rhombohedral K₃Na₃PuI₈ [R-3m] / r2SCAN+U / energy separation between the spin-up and spin-down valence band maxima: 3.41 eV / absolute difference between majority- and minority-spin CBM energies: 0.13 eV
tetragonal Ca₈Mn₅Ti₃O₂₄ [P4/mmm] / r2SCAN+U / energy separation between the spin-up and spin-down valence band maxima: 0.07 eV / absolute difference between majority- and minority-spin CBM energies: 0.00 eV
rhombohedral Bi₆AtO₁₂ [R-3] / r2SCAN+rVV10 / energy separation between the spin-up and spin-down valence band maxima: 0.30 eV / absolute difference between majority- and minority-spin CBM energies: 2.51 eV
monoclinic NaCaCoF₆ [C2] / r2SCAN+U / energy separation between the spin-up and spin-down valence band maxima: 0.06 eV / absolute difference between majority- and minority-spin CBM energies: 0.15 eV
monoclinic RbCeSiS₄ [P2₁] / r2SCAN+rVV10 / energy separation between the spin-up and spin-down valence band maxima: 1.54 eV / absolute difference between majority- and minority-spin CBM energies: 0.75 eV
trigonal CrUMoO₆ [P-31c] / r2SCAN+U / energy separation between the spin-up and spin-down valence band maxima: 1.32 eV / absolute difference between majority- and minority-spin CBM energies: 0.15 eV
orthorhombic CeU₂S₅ [Pna2₁] / r2SCAN / energy separation between the spin-up and spin-down valence band maxima: 1.40 eV / absolute difference between majority- and minority-spin CBM energies: 0.27 eV
triclinic C₂₆H₂₀Eu₂N₄O₁₈ [P-1] / r2SCAN+rVV10 / energy separation between the spin-up and spin-down valence band maxima: 0.17 eV / absolute difference between majority- and minority-spin CBM energies: 2.67 eV
triclinic NiCr₃P₆Te₂O₂₄ [P1] / r2SCAN+U / energy separation between the spin-up and spin-down valence band maxima: 0.42 eV / absolute difference between majority- and minority-spin CBM energies: 0.28 eV
tetragonal NaCa₂PuF₈ [I4/mmm] / r2SCAN+U / energy separation between the spin-up and spin-down valence band maxima: 4.23 eV / absolute difference between majority- and minority-spin CBM energies: 1.50 eV
triclinic C₃₀H₂₆MnN₄O₄S₂ [P-1] / r2SCAN+rVV10 / energy separation between the spin-up and spin-down valence band maxima: 0.77 eV / absolute difference between majority- and minority-spin CBM energies: 0.02 eV
Na6(AsF6)F6 [P-1] / r2SCAN / energy separation between the spin-up and spin-down valence band maxima: 0.04 eV / absolute difference between majority- and minority-spin CBM energies: 3.53 eV